DFT results

formula	space group	theory	result
orthorhombic Hf4SiC2	Cmcm	r2SCAN	crystallographic density Dx 11.78 g/cm3; ⟨dNN⟩ 2.329 Å; length of lattice vector a 3.375 Å; average nearest-neighbor distance around Hf (CN = 2) 2.297 Å
rhombohedral BaRa2Al3Si3H3	R3	HSE06	crystallographic density Dx 4.803 g/cm3; ⟨dNN⟩ 2.150 Å; length of lattice vector a 7.512 Å; unit-cell parameter c 16.08 Å; average nearest-neighbor distance around Ra (CN = 3) 2.641 Å; average nearest-neighbor distance around Ba (CN = 3) 2.565 Å
CuAgAl2Te4	I-4	HSE06	crystallographic density Dx 5.242 g/cm3; ⟨dNN⟩ 2.646 Å; length of lattice vector a 6.208 Å; unit-cell parameter c 12.10 Å; average nearest-neighbor distance around Cu (CN = 4) 2.625 Å; average nearest-neighbor distance around Ag (CN = 4) 2.777 Å
Cu3Au5In	Imm2	r2SCAN	crystallographic density Dx 14.82 g/cm3; ⟨dNN⟩ 2.690 Å; length of lattice vector a 3.969 Å; lattice parameter b 8.510 Å; unit-cell parameter c 8.562 Å; average nearest-neighbor distance around Cu (CN = 12) 2.784 Å